DFT results

V_O near the orthorhombic Hf₀.₅Zr₀.₅O₂(100)/amorphous Al₂O₃ interface, 0.0 Å into the amorphous Al2O3 from interface 1, total charge 0, reaction: among the atoms of the O vacancy + H2, a step that breaks Al-H and Al-H and forms Zr-H and Hf-H
functional: r2SCAN + transition-state theory with a kT/h prefactor
remark: one path at one site in one model; a more direct path may be much lower; a higher saddle may be missing; more than one step, with one saddle converged; the products have a lower arrangement; not checked against measurements
log10(k_rev/s⁻¹) with zero-point energy correction at 125 °C: 1.5
log10(k_rev/s⁻¹) with zero-point energy correction at 400 °C: 6.4